First-principles data

Be<sub>8</sub>HfTa<sub>3</sub> (Fmmm, No. 69) | PBEsol+SOC | theoretical band gap 0.0 eV
TiMo<sub>2</sub>S<sub>8</sub> (P-3m1, No. 164) | GFN1-xTB (tight binding) | V/N 23 Å3/atom
α-NiMoO<sub>4</sub> (C2/m, No. 12), +1.6% biaxial strain in the (100) plane | v2-sregTM | net magnetization 0.3 μB per atom
α-SnO (P4/nmm), +2.4% uniaxial strain along [110], other dimensions held | r²SCAN+D3(BJ) | theoretical minimum direct band gap 2.229 eV [measured: unstrained SnO (P4/nmm): smallest direct gap = 2.5 eV]
C16H28AgN2O2 (C2/c) | r²SCAN+D3(BJ) | ρ 1.517 g/cm3 | ⟨d<sub>NN</sub>⟩ 1.144 Å | unit-cell parameter a 11.01 Å | lattice constant b 9.799 Å | lattice constant c 15.81 Å | β (conventional cell) 94.47 °
ZrMn<sub>6</sub>GaSi<sub>5</sub> (P-6m2, No. 187) | HSE06 | net magnetization 1.7 μB per atom
Hf<sub>2</sub>VAl (P4/mmm, No. 123), on the lattice of Hf2VIn | r2SCAN (remark: doubtful: the cells may be in different spin or electronic states, so their differences needn't come from the stated change) | reflectance at 589 nm 52.47 % | real refractive index (589 nm) 4.212 | absorption index k at 589 nm 2.878 | real refractive index (193 nm) 1.190 | absorption index k at 193 nm 1.972
ordered Ga<sub>1.75</sub>Al<sub>0.25</sub>NP (P3m1, No. 156), +3.38% shear strain between [0001] and [11-20] | r2SCAN | ⟨d<sub>NN</sub>⟩ 2.082 Å
WCo<sub>3</sub>Si<sub>5</sub> (I-4m2, No. 119) | AM05 | formation energy from the elements -0.5 eV per atom
Co<sub>5</sub>CuAl<sub>4</sub> (P4/mmm, No. 123), at 2.5 GPa | r2SCAN | net magnetization 0.2 μB per atom
RhAl<sub>5</sub>Ir<sub>3</sub> (Imm2, No. 44) | PBEsol | V/N 14 Å3/atom
Nb<sub>7</sub>Sn (I4/mmm, No. 139), +2.4% biaxial strain in the (110) plane | HSE06 | D(E) averaged from about 0.2 eV below to about 0.2 eV above E<sub>F</sub> 0.968 states/eV per atom
FePt<sub>2</sub> (I4<sub>1</sub>/amd, No. 141), spins ferromagnetic | HSE06 | net magnetization 1.4 μB per atom
ordered Hg<sub>0.5</sub>Cd<sub>0.5</sub>S<sub>0.5</sub>Te<sub>0.5</sub> (R3m, No. 160) | vdW-DF2 | theoretical band gap 0.0 eV
rock-salt AlN, -2% uniaxial strain along [110] | PBEsol | theoretical band gap 4.5 eV [measured: unstrained AlN (P63mc): band gap = 6.28 eV]
HfTi<sub>2</sub>N (Cmc2<sub>1</sub>, No. 36) | MACE-MPA-0 (machine-learned potential) | V/N 15 Å3/atom
Ga<sub>6</sub>AlAs<sub>6</sub>Sb (R3m, No. 160) | BEEF-vdW (remark: doubtful: it includes the strain energy of another functional's geometry) | formation energy from the elements -0.3 eV per atom
ordered Y<sub>3</sub>Sc<sub>0.5</sub>Ga<sub>0.5</sub>N<sub>4</sub> (P2/m, No. 10) | PBEsol | formation energy from the elements -1.6 eV per atom
SrMg5P4 (P-3m1) | MACE-MPA-0 (machine-learned potential) | formation energy from the elements -0.8 eV per atom
Cu<sub>2</sub>CdSiS<sub>2</sub>Se<sub>2</sub> (Fmm2, No. 42) | MACE-MPA-0 (machine-learned potential) | lowest optical-branch frequency at the BZ center (negative for an imaginary mode) 47.36 cm^-1
Nb5WC3N3 (P3m1), -0.75% biaxial strain in the (10-10) plane | r2SCAN | D(E) averaged from about 0.4 eV below to about 0.4 eV above E<sub>F</sub> 0.358 states/eV per atom | energy relative to the unstrained structure 2.728 meV/atom | avg. in-plane stress (+ = tension) -5.363 GPa
NaP3O8 (C2/m), -2% uniaxial strain along [001] | r2SCAN | V/N 11 Å3/atom
TaNbC2 (Pm) | PBEsol | D(E) averaged from about 0.4 eV below to about 0.4 eV above E<sub>F</sub> 0.335 states/eV per atom | energy difference ΔE with respect to the P2/m ordered configuration 0.990 meV/atom
MgSnP<sub>2</sub>O<sub>8</sub> (C2/m, No. 12), -0.5% biaxial strain in the (010) plane | r2SCAN | conduction-band effective mass 0.57 mₑ